Simulation summary

PbO (Pmn2₁, orthorhombic), ε_biax = -1.6% in the (010) plane | LDA (remark: doubtful) | strain energy per atom 4.914 meV atom⁻¹ | mean in-plane normal stress in the tension-positive convention -2.812 GPa
CoNiO2 (P2/m), -1.2% biaxial strain in the (001) plane | LDA | calculated band-gap energy 0.00 eV